First-principles data

Crystal	System	Functional	Remark	d_min(Hf_molecule–Cl_inhibitor) [Å]	z-position of the precursor Hf relative to the top heavy atom of the undisturbed layer [Å]	Bader charge of the adsorbate [e]
amorphous HfO2 with 6.7 OH per nm²	HfCl4 adsorbed on a full inhibitor layer of dichlorodimethylsilane (bound by SiMe2Cl2 + H* → SiC2H6Cl* + HCl; 3.3 per nm²), 1.19 nm² cell	r2SCAN+rVV10	one patch of a glass that a learned potential made	2.82	-0.4	-0.04